DFT results

FeHfBC (space group P4/nmm), biaxial ε∥ = +3%, (001) plane by r²SCAN (remark: not the ground state) => N(E) within ~0.2 eV of EF 0.408 states/eV per atom, spin polarization near EF -19.80 %, largest atomic spin magnetic moment 1.948 Bohr magnetons
CuZr2Ti (space group P4mm) by vdW-DF3-opt2 => N(E) within ~0.2 eV of EF 0.790 states/eV per atom, mean Fermi speed 2.328 10⁵ m/s
Ni3W (space group P6_3/mmc), biaxial ε∥ = +3.6%, (11-20) plane by WC+SOC => N(E) within ~0.2 eV of EF 0.860 states/eV per atom
InCuIrTi (space group F-43m) by optB88-vdW => N(E) within ~0.2 eV of EF 0.864 states/eV per atom, mean Fermi speed 2.843 10⁵ m/s